[PET-MAD-S 1.6 (machine-learned potential)] Ga2AlNAs2 (space group I-4m2, #119): bulk modulus = 91 GPa
[MACE-MPA-0 (machine-learned potential)] lead zirconate (space group Pm-3m, #221), with the lattice vectors of PbTiO3: lowest optical phonon at the zone centre (negative if imaginary) = -171.1 cm⁻¹